With HSE06 on r2SCAN geometries, we obtain for an O atom (neighbours Ga at 1.84 Å (which has 3 O), Zn at 1.87 Å (4 O), Zn at 1.92 Å (4 O); 2.97 Å from the defect) at an O vacancy holding one H (charge -1; as H on metal; the missing O was bonded to 1 Ga and 3 Zn; nearest metals Ga at 1.7 Å, Zn at 1.8 Å, Zn at 2.1 Å, Ga at 3.7 Å and In at 3.7 Å) in amorphous InGaZnO<sub>4</sub> with a low mass density of 4.75 g cm⁻³ (remark: such values missed their lab check; a learned potential made the glass; it may ionize in a larger cell; metals trap two of the electrons, and in HSE06 such forms are almost never as stable as charge +1) an electric quadrupole coupling constant C_Q of the O-17 nucleus of 5.20 MHz and an asymmetry parameter of the nuclear quadrupole interaction of 0.39. Calculations on an O atom (bonded to 3 In and 1 Zn at 1.93 to 2.22 Å) in amorphous In-Ga-Zn-O (In:Ga:Zn = 5:1:3) (pristine, quenched model 2) with r²SCAN (remark: such values missed their lab check; a learned potential made the glass) yield an electric quadrupole coupling constant C_Q of the O-17 nucleus of 1.19 MHz and an asymmetry parameter of the nuclear quadrupole interaction of 0.81. With LAK on r2SCAN geometries, we obtain for an O atom (bonded to 1 In, 2 Ga and 1 Zn; 3.38 Å from the defect) at interstitial H (charge -1; as a hydroxyl; nearest metals Ga at 2.4 Å, Zn at 2.7 Å, Ga at 2.9 Å, In at 3.1 Å and In at 3.2 Å) in amorphous In-Ga-Zn-O (In:Ga:Zn = 1:3:2) (remark: such values missed their lab check; a learned potential made the glass; metals trap two of the electrons, and in HSE06 such forms are almost never as stable as charge +1; includes a lasting rearrangement of the glass) an electric quadrupole coupling constant C_Q of the O-17 nucleus of 3.05 MHz. With HSE06 on r2SCAN geometries, we obtain for an O atom (bonded to 3 In and 1 Zn; 3.23 Å from the defect) at an O vacancy holding one H (charge -1; as H on metal; the missing O was bonded to 1 In and 2 Ga; nearest metals Ga at 1.8 Å, In at 2.1 Å, Ga at 2.7 Å, In at 3.2 Å and Zn at 3.3 Å) in amorphous In-Ga-Zn oxide (In:Ga:Zn = 2:1:1) (remark: such values missed their lab check; a learned potential made the glass; it may ionize in a larger cell; metals trap two of the electrons, and in HSE06 such forms are almost never as stable as charge +1; includes a lasting rearrangement of the glass) an electric quadrupole coupling constant C_Q of the O-17 nucleus of 2.48 MHz. With HSE06 on r2SCAN geometries, we obtain for an O atom (bonded to 2 In and 1 Zn at 1.91 to 2.12 Å) in amorphous indium zinc oxide with an atomic In:Zn ratio of 2:1 (pristine, quenched model 1) (remark: such values missed their lab check; a learned potential made the glass) an electric quadrupole coupling constant C_Q of the O-17 nucleus of 4.74 MHz. Calculations on an O atom (bonded to 3 In and 1 Zn; 2.84 Å from the defect) at interstitial H (charge -1; as H on metal; nearest metals In at 1.9 Å, In at 1.9 Å, In at 3.1 Å, Zn at 3.1 Å and Zn at 3.2 Å) in amorphous indium zinc oxide with an atomic In:Zn ratio of 1:2 with LAK on r2SCAN geometries (remark: such values missed their lab check; a learned potential made the glass; usually not the lowest form at this charge) yield an electric quadrupole coupling constant C_Q of the O-17 nucleus of -2.52 MHz. With LAK on r2SCAN geometries, we obtain for an O atom (bonded to 1 Ga and 3 Zn; 3.10 Å from the defect) at an O vacancy holding one H (charge -1; as H on metal; the missing O was bonded to 1 Ga and 3 Zn; nearest metals Ga at 1.7 Å, Zn at 2.0 Å, Zn at 2.5 Å, Zn at 2.6 Å and Zn at 3.3 Å) in amorphous In-Ga-Zn oxide (In:Ga:Zn = 1:1:4) (remark: such values missed their lab check; a learned potential made the glass; it may ionize in a larger cell; metals trap two of the electrons, and in HSE06 such forms are almost never as stable as charge +1; includes a lasting rearrangement of the glass) an electric quadrupole coupling constant C_Q of the O-17 nucleus of -2.20 MHz. With LAK on r2SCAN geometries, we obtain for an O atom (bonded to 1 In, 1 Ga and 1 Zn; 3.16 Å from the defect) at interstitial H (charge +1; as a hydroxyl; nearest metals Zn at 2.4 Å, Zn at 2.4 Å, In at 2.7 Å, In at 3.4 Å and Ga at 3.5 Å) in amorphous In-Ga-Zn-O (In:Ga:Zn = 2:2:1) (remark: such values missed their lab check; a learned potential made the glass) an electric quadrupole coupling constant C_Q of the O-17 nucleus of 5.74 MHz. Calculations on an O atom (bonded to 4 In; 2.74 Å from the defect) at an O vacancy (charge +2; the missing O was bonded to 4 In; nearest metals In at 2.3 Å, In at 2.5 Å, In at 2.5 Å, In at 2.6 Å and In at 3.1 Å) in In<sub>2</sub>O<sub>3</sub> in the amorphous state with LAK on r2SCAN geometries (remark: such values missed their lab check; a learned potential made the glass) yield an electric quadrupole coupling constant C_Q of the O-17 nucleus of -2.17 MHz. Calculations on an O atom (bonded to 3 Ga at 1.85 to 1.91 Å) in amorphous indium gallium oxide with an atomic In:Ga ratio of 1:1 (pristine, quenched model 2) with HSE06 on r2SCAN geometries (remark: such values missed their lab check; a learned potential made the glass) yield an electric quadrupole coupling constant C_Q of the O-17 nucleus of 6.17 MHz. With HSE06 on r2SCAN geometries, we obtain for an O atom (bonded to 1 Ga and 2 Zn; 3.46 Å from the defect) at an O vacancy (charge 0; the missing O was bonded to 2 Ga and 1 Zn; nearest metals Ga at 1.3 Å, Ga at 1.7 Å, Zn at 2.3 Å, Ga at 3.1 Å and Zn at 3.1 Å) in amorphous In-Ga-Zn-O (In:Ga:Zn = 1:3:6) (remark: such values missed their lab check; a learned potential made the glass) an electric quadrupole coupling constant C_Q of the O-17 nucleus of 5.11 MHz. Calculations on an O atom (bonded to 1 Ga and 2 Zn; 3.78 Å from the defect) at interstitial H (charge -1; as a hydroxyl; nearest metals Zn at 2.5 Å, Zn at 2.5 Å, Zn at 2.5 Å, Ga at 3.2 Å and Ga at 3.2 Å) in amorphous In-Ga-Zn-O (In:Ga:Zn = 1:2:1) with HSE06 on r2SCAN geometries (remark: such values missed their lab check; a learned potential made the glass; metals trap two of the electrons, and in HSE06 such forms are almost never as stable as charge +1; includes a lasting rearrangement of the glass) yield an electric quadrupole coupling constant C_Q of the O-17 nucleus of 3.04 MHz. Calculations on an O atom (bonded to 3 Ga; 3.06 Å from the defect) at an O vacancy holding two H (charge 0; as two H on metals; the missing O was bonded to 4 Ga; nearest metals Ga at 1.8 Å, Ga at 2.1 Å, Ga at 2.2 Å, Ga at 2.3 Å and Ga at 3.2 Å) in Ga<sub>2</sub>O<sub>3</sub> in the amorphous state with LAK on r2SCAN geometries (remark: such values missed their lab check; a learned potential made the glass) yield an electric quadrupole coupling constant C_Q of the O-17 nucleus of 4.79 MHz. Calculations on an O atom (bonded to 3 Ga; 2.84 Å from the defect) at an O vacancy holding one H (charge +1; as H on metal; the missing O was bonded to 1 In and 2 Ga; nearest metals Ga at 1.8 Å, In at 2.2 Å, Ga at 2.3 Å, Ga at 3.4 Å and Ga at 3.7 Å) in amorphous indium gallium oxide with an atomic In:Ga ratio of 1:5 with r²SCAN (remark: such values missed their lab check; a learned potential made the glass) yield an electric quadrupole coupling constant C_Q of the O-17 nucleus of 5.86 MHz and an asymmetry parameter of the nuclear quadrupole interaction of 0.27. With r²SCAN, we obtain for an O atom (bonded to 2 In, 1 Ga and 1 Zn; 2.58 Å from the defect) at an O vacancy (charge 0; the missing O was bonded to 1 In, 1 Ga and 2 Zn; nearest metals Zn at 1.6 Å, In at 1.9 Å, Zn at 2.3 Å, Ga at 2.5 Å and Zn at 3.2 Å) in amorphous In-Ga-Zn oxide (In:Ga:Zn = 1:1:2) (remark: such values missed their lab check; a learned potential made the glass; it may ionize in a larger cell; includes a lasting rearrangement of the glass) an electric quadrupole coupling constant C_Q of the O-17 nucleus of -3.20 MHz and an asymmetry parameter of the nuclear quadrupole interaction of 0.59. Calculations on an O atom (bonded to 1 In and 2 Zn; 3.82 Å from the defect) at an O vacancy holding two H (charge +2; as one H on metal and a hydroxyl; the missing O was bonded to 4 In; nearest metals In at 1.9 Å, In at 2.2 Å, In at 2.3 Å, In at 2.3 Å and Zn at 3.5 Å) in amorphous In-Zn oxide (In:Zn = 1:1) with LAK on r2SCAN geometries (remark: such values missed their lab check; a learned potential made the glass) yield an electric quadrupole coupling constant C_Q of the O-17 nucleus of 2.75 MHz.